{"formula": "CaSn3/3C-SiC(001)", "xc": "r2SCAN with HSE06 band edges", "remark": "this method failed its lab check", "barrier height ΦBn [eV]": 0.24, "barrier height ΦBp [eV]": 1.98}
{"formula": "Ti(0001) coating on ThO2(111)", "xc": "r2SCAN+rVV10 with HSE06 band edges", "barrier height ΦBn [eV]": 1.68}
{"formula": "Rh(111) coating on Mg-terminated KMgF3(001)", "xc": "r2SCAN+rVV10 with HSE06 band edges", "barrier height ΦBn [eV]": 4.82}
{"formula": "In(101) coating on BaF2(110)", "xc": "r2SCAN+rVV10 with HSE06 band edges", "barrier height ΦBn [eV]": 3.10}